DFT results

hydroxylated α-cristobalite SiO2(101) (single silanols, 4.9 OH/nm²), O atom (in HHfI2O; bonded to H and Hf; accepting an H bond from O) of the adsorbed product of the step O-HfI3* + H2O → O-HfI2(OH)* + HI (earlier: HfI4 binds at O-H and loses I as HI), coverage 0.61 per nm² / PBEsol ΔSCF on r2SCAN+rVV10 geometries (remark: not checked against measurements; the product may have lower forms) / O 1s chemical shift referenced to the oxygen atom bonded to 2 H in the free H2O molecule -2.03 eV